(010) V5Ir surface (Cmmm, orthorhombic), thickness t = 12.5 Å | PET-MAD-S 1.6 (machine-learned potential) | surface energy γ 3.27 J/m²
(11-20) TiTaW surface (P3m1, trigonal), thickness t = 4.5 Å | HSE (remark: doubtful: it includes the strain energy of another functional's geometry) | surface energy γ 2.73 J/m²
(110) LiZrPtGa surface (F-43m, cubic), thickness t = 11.1 Å | HSE (remark: doubtful: it includes the strain energy of another functional's geometry) | surface energy γ 1.84 J/m²
(110) Mg4RhNi surface (P4/mmm, tetragonal), thickness t = 11.0 Å | GGA-PBEsol | surface energy γ 1.31 J/m²
(001) TaRh2 surface (I41/amd, tetragonal), thickness t = 6.0 Å | GGA-PBEsol | surface energy γ 2.96 J/m²
(010) Co4PdNi surface (Amm2, orthorhombic), thickness t = 7.6 Å | PET-OMat-S (machine-learned potential) | surface energy γ 2.16 J/m²
(110) Ti2ZnO surface (Cmcm, orthorhombic), thickness t = 8.7 Å | HSE (remark: doubtful: it includes the strain energy of another functional's geometry) | surface energy γ 1.76 J/m²
(0001) Fe3As surface (P63/mmc, hexagonal), thickness t = 6.3 Å | GGA-PBEsol | surface energy γ 1.44 J/m²
Zn2SnGeAs4 (I-4), (100) surface, 11.5 Å film | SevenNet-0 (machine-learned potential) | surface energy γ 0.53 J/m²
(010) ordered In0.2Al0.8P0.2As0.8 surface (Cm, monoclinic), thickness t = 6.1 Å | HSE | surface energy γ 0.82 J/m²
(101) Sc2O surface (I41/amd, tetragonal), thickness t = 11.9 Å | DFT-LDA (remark: doubtful: it includes the strain energy of another functional's geometry) | surface energy γ 1.79 J/m²
(001) BaIn3Bi2 surface (C2/m, monoclinic), thickness t = 7.9 Å | r²SCAN | surface energy γ 0.30 J/m²